Simulation summary

Crystal & Symmetry & Method & Result \\
\hline
Li$_{2}$CaPuCl$_{8}$ (lithium calcium plutonium chloride) & P$\bar{1}$ & r2SCAN+U & distance between the nearest lithium and chlorine atoms 2.33 Å; distance between the nearest plutonium and chlorine atoms 2.57 Å; distance between the nearest calcium and chlorine atoms 2.68 Å \\
Sr$_{5}$PbTe$_{6}$ (strontium lead telluride) & C2/m & r2SCAN+rVV10 & E(VB) − E(VB−1) 0.00 eV \\